Crystal  Space group  System  Functional  Remark  Result
Ni2AgAl3  P3m1, No. 156  neutral vacant Ni site (6-fold site), 24-atom cell, chemical potentials of the pure elements  HSE06 hybrid DFT  doubtful: it includes the strain energy of another functional's geometry  defect formation energy 1.67 eV
Ba2Sn3PbTe6  Cm, No. 8  -  r2SCAN meta-GGA  -  ρ 6.049 g/cm3; average nearest-neighbor distance ⟨dNN⟩ 3.257 Å; lattice parameter along the a axis 24.53 Å; b-axis lattice constant 4.685 Å; cell length c 8.120 Å; β (conventional cell) 109.3 deg